Computed values

Sc2CoPd (P4/mmm) by RPA@PBEsol (remark: doubtful: it includes the strain energy of another functional's geometry) -> energy of formation -0.63 eV/atom
orthorhombic LaNi3Zn2 (Cmmm) by GGA-PBEsol -> energy of formation -0.35 eV/atom
trigonal BaSr2Al2MoO9 (P-3m1) by LDA (remark: doubtful: it includes the strain energy of another functional's geometry) -> energy of formation -3.16 eV/atom
rhombohedral In4AlP2Sb3 (R3m) by BEEF-vdW -> energy of formation -0.13 eV/atom
tetragonal Mo2Ru (I4/mmm) by revTPSS -> energy of formation 0.23 eV/atom
Ag2MnPbTe4 (I-42m) by HSE -> energy of formation -0.29 eV/atom
tetragonal Hf4N3 (I4/mmm) by r²SCAN -> energy of formation -1.62 eV/atom
rhombohedral ZnSnAs2 (R3m) by LDA -> energy of formation -0.12 eV/atom; vs measured: ZnSnAs2 (I-42d): formation enthalpy = -58.6 kJ/mol, or -0.152 eV/atom
monoclinic Ga2Ge2O7 (C2/m) by GGA-PBEsol -> energy of formation -1.75 eV/atom
tetragonal BeAl2Se4 (I-4) by GGA-PBEsol -> energy of formation -0.81 eV/atom
rhombohedral ordered AlSe0.5S0.5 (R3m) by r2SCAN+rVV10 -> energy of formation -0.93 eV/atom
cubic Sr4In6O12Te (I-43m) by MACE-MPA-0 (machine-learned potential) -> energy of formation -1.98 eV/atom
orthorhombic MgScGaS4 (Imma) by GGA-PBEsol -> energy of formation -1.36 eV/atom
monoclinic Mg3Ge2CN6 (C2/m) by optB88-vdW (remark: doubtful: it includes the strain energy of another functional's geometry) -> energy of formation -0.38 eV/atom
rhombohedral ScAuTe2 (R-3m) by LDA (remark: doubtful: it includes the strain energy of another functional's geometry) -> energy of formation -0.59 eV/atom
monoclinic YInSc2Al2N6 (Cm) by r²SCAN -> energy of formation -1.37 eV/atom